DFT results

Formula	Theory	Total-energy difference, adatom at the base of the step minus adatom on the terrace [eV]
a single In adatom at an A step (with a square microfacet) of Au(111)	PBEsol	-0.565